Ba1 Cs1 O4 (I4$_{1}$/amd, #141) by r²SCAN => atomic volume 20 Å³/atom
MgTiMo(PO4)3 (R3c) by r²SCAN+U => atomic volume 12 Å³/atom
Hf4Zr (R-3m) by r²SCAN => atomic volume 23 Å³/atom
Li4 Mn1 O6 Pt1 (C2, #5) by r²SCAN+U => atomic volume 9 Å³/atom